{"formula": "TbPd2Ge2", "sg": "I4/mmm", "case": "Ge–Pd antisite pair, charge: 0", "xc": "r2SCAN", "formation energy of a close antisite pair [eV]": 1.59}
{"formula": "Ti3B4", "sg": "Immm", "case": "B–Ti antisite pair, charge: 0", "xc": "r2SCAN", "formation energy of a close antisite pair [eV]": 8.84}
{"formula": "Ni3Ge2", "sg": "Pmma", "case": "Ge and Ni on each other's sites, charge: 0", "xc": "r2SCAN", "formation energy of a close antisite pair [eV]": 1.61}
{"formula": "CaRu4Sn6", "sg": "I-42m", "case": "Ru and Sn on each other's sites, charge: 0", "xc": "r2SCAN", "formation energy of a close antisite pair [eV]": 2.12}
{"formula": "Ruddlesden–Popper SRO327", "sg": "Ccce", "case": "Ru–Sr antisite pair, charge: 0", "xc": "r2SCAN", "formation energy of a close antisite pair [eV]": 4.82}
{"formula": "ordered NiGe0.5Si0.5", "sg": "P2_1/m", "case": "Ge–Si antisite pair, charge: 0", "xc": "r2SCAN", "formation energy of a close antisite pair [eV]": 0.09}
{"formula": "CeMg2Si2-type BaPd2As2", "case": "As–Pd antisite pair, charge: 0", "xc": "r2SCAN", "formation energy of a close antisite pair [eV]": 1.32}